First-principles data

Q: What does r2SCAN meta-GGA give for Hf2IrGa3 (space group Cm) (remark: metallic, and in good metals electrons carry most of the heat)?
A: The B/G is 2.50, the longitudinal elastic wave velocity (v_l) is 4.30 km s⁻¹, the transverse sound velocity is 2.20 km s⁻¹, the mean acoustic wave velocity is 2.46 km s⁻¹, the Debye temperature θ_D is 285 K and the minimal lattice thermal conductivity (k_min) is 0.73 W m-1 K-1.

Task: estimate the r2SCAN meta-GGA result for CeAsSe (space group Pnma).
Answer: formation energy from the elements -1.71 eV per atom

Task: estimate the r²SCAN+rVV10 result for NbNiTe5 (space group Cmcm).
Answer: EFG tensor eigenvalue V_zz for Ni 0.89 ×10²¹ V/m², electric field gradient asymmetry η at the nickel nucleus 0.66, magnitude of e²qQ/h at the Ni site 3.49 MHz, position of the highest-frequency peak in the nickel NQR spectrum 1.87 MHz, EFG tensor eigenvalue V_zz for Nb -2.93 ×10²¹ V/m² and electric field gradient asymmetry η at the niobium nucleus 0.70

Task: estimate the r2SCAN meta-GGA result for Sr5Mn2N6 (space group C2/c).
Answer: paramagnetic Curie temperature θ_p -487 K

Q: What does r2SCAN meta-GGA give for La3Co2Ge7 (space group Cmmm)?
A: The bulk elastic modulus is 90 GPa.

Q: What does r²SCAN+U+rVV10 give for AgPb2MnCl8 (space group P2/m)?
A: The average volume per atom is 26.7 Å³/atom.

Task: estimate the r2SCAN meta-GGA result for Nb14ZnSn (space group P4/mmm).
Answer: nearest-neighbour Nb–Nb distance 2.80 angstrom, minimum Nb–Zn interatomic distance 2.86 angstrom and minimum Nb–Sn interatomic distance 2.93 angstrom

Q: What does r²SCAN+rVV10 give for CsCeScS5 (space group Cmcm)?
A: The formation energy from the elements is -1.84 eV per atom.

Q: What does r2SCAN meta-GGA give for Rb3U2NpO9 (space group P-3m1)?
A: The effective mass of electrons is 21.00 m_0.

Task: estimate the r2SCAN meta-GGA result for Nb3In (space group P4/mmm).
Answer: ε″ (interband, 3 eV) 21 and ε″ (interband, 5 eV) 8.2

Task: estimate the r²SCAN+U result for M-type hexaferrite BaFe12O19.
Answer: EFG tensor eigenvalue V_zz for Ba -2.86 ×10²¹ V/m², electric field gradient asymmetry η at the barium nucleus 0.00, magnitude of e²qQ/h at the Ba site 16.3 MHz and position of the highest-frequency peak in the barium NQR spectrum 8.15 MHz

Task: estimate the r2SCAN meta-GGA result for Au4Al (space group Cmmm).
Answer: CIE L* 91, CIE a* -3, color parameter b* 8 and colour coordinate C* (CIELAB) 9

Q: What does r2SCAN meta-GGA give for K2Np3TiO12 (space group R-3m)?
A: The E above hull is 71 meV per atom, the atomization energy per atom is 5.89 eV per atom, the ρ_calc is 5.54 g cm⁻³ and the E_form (SOC) is -2.962 eV per atom.

Task: estimate the r2SCAN meta-GGA result for SrNi4Sb12 (space group Im-3).
Answer: formation energy from the elements -0.23 eV per atom

Task: estimate the r2SCAN meta-GGA result for CsCo2As2 (space group I4/mmm).
Answer: wavelength of the reflectance dip 510 nm and minimum reflectance of the dip 34 %

Task: estimate the r²SCAN+rVV10 result for C26H42N4 (space group P-1).
Answer: electron effective mass in a direction tilted 9 degrees from the a axis 4.2 m_0 and effective mass of electrons at an angle of 4° to the crystallographic b axis 8.0 m_0